## Mn3CoSi [P213]
r2SCAN meta-GGA results
mean Bader charge (Mn): 0.39 e
mean Bader charge (Co): -0.78 e
mean Bader charge (Si): -0.39 e